At the PET-OMAD-S (machine-learned potential) level, V2MoCr in Fm-3m shows a bulk modulus of 212 GPa.
At the DFT (r2SCAN) level, Zn$_{4}$NiY in R3m, #160 shows a volume of 16 Å³ per atom.
At the DFT (PBEsol) level, MgZn3O4 in P-4m2 shows an energy of formation of -1.8 eV per atom.
According to DFT (r2SCAN), Cu$_{3}$MgB in P6$_{3}$/mmc, #194 has an energy of formation of 0.1 eV per atom.
According to DFT (r2SCAN), Au$_{3}$FrS$_{2}$ in P$\bar{3}$m1, #164 has a volume of 31 Å³ per atom.
According to hybrid DFT (HSE06), SnIr$_{2}$MnSc$_{2}$ in P$\bar{3}$m1, #164 has an elastic constant C13 of 80.58 GPa, an elastic constant C33 of 252.9 GPa, an elastic constant C44 of 45.61 GPa, a largest spin moment on one atom of 4.394 μB, a Poisson's ratio (Hill average) of 0.324 and a longitudinal speed of sound in a polycrystal of 4.597 km/s.
At the hybrid DFT (HSE06) level, Ba2SrO3 in Cmcm (at 6 GPa) shows a volume of 18 Å³ per atom.
According to DFT (r2SCAN), ordered Ge$_{0.5}$Si$_{0.5}$O$_{2}$ in Pmmm, #47 has a lowest optical phonon at the zone centre (negative if imaginary) of 168.8 cm⁻¹, a mean lattice thermal conductivity at 300 K of 37.49 W/(m K) and a mean lattice thermal conductivity at 300 K with a single isotope of each element of 39.12 W/(m K).
At the LDA (VWN) level, EuAgSF in P4/nmm shows a net moment of 1.7 μB per atom.
At the DFT (r2SCAN) level, PbNb2O6 in C2/m shows a mean distance from Nb to its 6 nearest neighbours of 2.026 Å.
At the MACE-MPA-0 (machine-learned potential) level, SnRbAs in R3m, #160 shows an energy of formation of -0.4 eV per atom.
At the CHGNet 0.3.0 (machine-learned potential) level, ordered Cd$_{0.25}$Zn$_{0.75}$Se in P$\bar{4}$m2, #115 (+1.5% biaxial strain in the (110) plane) shows a lowest optical phonon at the zone centre (negative if imaginary) of 20.48 cm⁻¹.
According to EV93, CuCl$_{3}$ in C2/m, #12 (-2.4% uniaxial strain along [001]) has a largest spin moment on one atom of 0.724 μB.
According to TASK, TlPbGaF6 in P3 has a computed band gap of 6.7 eV.
According to DFT (r2SCAN), FeCrTi$_{2}$ in Fm$\bar{3}$m, #225 (remark: doubtful) has an energy of formation of 0.0 eV per atom.
According to DFT (r2SCAN), perovskite ZnKF$_{3}$ in Pm$\bar{3}$m, #221 (+3% biaxial strain in the (001) plane, other dimensions held) has a computed smallest direct gap of 6.046 eV.